{"formula": "trigonal Ca3Mg2Cu2P4", "sg": "P-3m1", "case": "at 600 K", "xc": "DFT-r2SCAN", "frequency at which the normalised accumulated lattice thermal conductivity reaches 50% [cm^-1]": 83, "frequency at which the normalised accumulated lattice thermal conductivity reaches 90% [cm^-1]": 171}
{"formula": "monoclinic Cu2Ga2Te3Se", "sg": "C2", "case": "at 600 K", "xc": "r²SCAN+rVV10", "frequency at which the normalised accumulated lattice thermal conductivity reaches 50% [cm^-1]": 34, "frequency at which the normalised accumulated lattice thermal conductivity reaches 90% [cm^-1]": 75}
{"formula": "orthorhombic Co2AlO4", "sg": "Imma", "case": "at 600 K", "xc": "r²SCAN+U", "frequency at which the normalised accumulated lattice thermal conductivity reaches 50% [cm^-1]": 110, "frequency at which the normalised accumulated lattice thermal conductivity reaches 90% [cm^-1]": 300}
{"formula": "Al4As2O9", "sg": "Pbam", "case": "at 600 K", "xc": "DFT-r2SCAN", "frequency at which the normalised accumulated lattice thermal conductivity reaches 50% [cm^-1]": 81, "frequency at which the normalised accumulated lattice thermal conductivity reaches 90% [cm^-1]": 302}